First-principles data

crystal	space group	functional	remark	alloy formation enthalpy from the I4/mmm parent compounds Na4MgTe2Cl2 and Na4MgTe2Br2 [meV/atom]
Na4MgTe2BrCl	I4mm, no. 107	LDA	doubtful: the cell and its end members may not have kept one structure	-1.193